First-principles data

| Formula | Space group | Functional | Result |
|---|---|---|---|
| TiPtAl | P-62c | DFT (r2SCAN) | maximum ρλ over the transport axes 59.8 ×10⁻¹⁶ Ω m² |
| ScNbFe2 | Fm-3m | DFT (r2SCAN) | ħω_p 3.35 eV; r.m.s. Fermi speed 3.29 ×10⁵ m/s; electrical resistivity times electron MFP 16.1 ×10⁻¹⁶ Ω m² |
| Zr2Pt2Ge | P4/mbm | DFT (r2SCAN) | first-neighbor distance r(Zr–Pt) 2.69 Å; first-neighbor distance r(Pt–Ge) 2.89 Å |
| Na3Ga(SO4)3 | R-3 | DFT (r2SCAN) | electron effective mass in the ab plane 0.80 mₑ; c-axis electron effective mass 0.52 mₑ |